Calculated properties

## Mo3Ce2O12 (C2/c)
DFT (PBEsol) results
Hubbard-I promotion energy of an f electron into empty conduction states: 3.2 eV

## NdCsTe2 (R-3m)
DFT (PBEsol) results
Hubbard-I promotion energy of an f electron into empty conduction states: 6.2 eV